Calculated properties

1. CuAuBr4 (copper gold bromide) (P42/m, tetragonal): r²SCAN+rVV10 principal component of the electric field gradient at the bromine nucleus 49.94 10²¹ V/m², asymmetry parameter of the electric field gradient at the bromine site 0.54, ⁷⁹Br NQR frequency 195.1 MHz, ⁷⁹Br NQCC 372.8 MHz
2. Ag2PtBr6 (silver platinum bromide) (R-3, rhombohedral): r²SCAN+rVV10 principal component of the electric field gradient at the bromine nucleus 50.06 10²¹ V/m², asymmetry parameter of the electric field gradient at the bromine site 0.24, ⁷⁹Br NQR frequency 188.7 MHz, ⁷⁹Br NQCC 373.7 MHz